Computed values

freestanding (111)-oriented film of cubic ZrO2 (P-43m, 5 cation layers thick), in-plane lattice relaxed, with areas as cut, bare, held to its symmetry by one-shot HSE06 on r²SCAN+rVV10 orbitals and geometries (remark: not checked against measurements) → energy of the crystal that it was cut from relative to the bulk monoclinic (P21/c) phase 126.6 meV per cation
free-standing (101) slab of polar orthorhombic (Pca21) HfO2 with 8 cation layers, polar axis [001], clean surfaces, cell relaxed in plane, unrelaxed areas, surfaces named by the polarization before relaxation by r²SCAN+rVV10 (remark: not checked against measurements) → energy of the crystal that it was cut from relative to the bulk monoclinic (P21/c) phase 44.8 meV per cation